Simulation summary

When ζ-dimanganese nitride [Pbcn] is calculated with Meep, on r²SCAN, the wire-grid extinction ratio at 365 nm is 24.8 dB and the wire-grid transmittance at 365 nm is 65 %.

We ran Meep, on r²SCAN+rVV10 on SrPd6Sn4 [P-6m2] and found that its wire-grid extinction ratio at 365 nm is 20.3 dB and its wire-grid transmittance at 365 nm is 64 %.

We ran Meep, on r²SCAN on Hf3AlC2 MAX phase [P63/mmc] and found that its wire-grid extinction ratio at 365 nm is 28.6 dB and its wire-grid transmittance at 365 nm is 65 %.

We ran Meep, on r²SCAN on Re2N [P63/mmc] (gap: HSE06, wavelength: 365, period: 100, width: 30, height: 220) (remark: a lower bound) and found that its wire-grid extinction ratio at 365 nm is 66.7 dB.

When ZnGaPS [R3m] is calculated with Meep, on r²SCAN with the gap of HSE06, the wire-grid extinction ratio at 365 nm is 3.6 dB and the wire-grid transmittance at 365 nm is 91 %.

When Ca3V2O7 [Cmc21] is calculated with Meep, on r²SCAN+U with the gap of HSE06, the wire-grid extinction ratio at 365 nm is 1.5 dB and the wire-grid transmittance at 365 nm is 92 %.

We ran Meep, on r²SCAN on HoFe2Ge2 [I4/mmm] and found that its wire-grid extinction ratio at 365 nm is 23.9 dB and its wire-grid transmittance at 365 nm is 66 %.

When Ti6Sn2Si [P-62m] is calculated with Meep, on r²SCAN, the wire-grid extinction ratio at 365 nm is 26.0 dB and the wire-grid transmittance at 365 nm is 66 %.